Simulation summary

HSE06@PBE gives the (110) surface of CsRbPt3S4 (Fmm2) (5.5 Å film) (remark: doubtful: the step to a band edge, which was taken from another method's bands, may not hold here) a calculated band gap Eg of 1.19 eV.

SCAN predicts that aluminum nitride has a calculated band gap Eg of 4.69 eV. As measured, AlN (P63mc) has a band gap of 6.02 eV (wurtzite, 298 K).

DFT-PBEsol gives orthorhombic CHfK4S6(010) (Imm2, No. 44) (11.3 Å film) a calculated band gap Eg of 1.73 eV.

DFT-PBEsol gives the (100) surface of matlockite-type SrFBr (P4/nmm) (4.2 Å film) a calculated band gap Eg of 4.82 eV.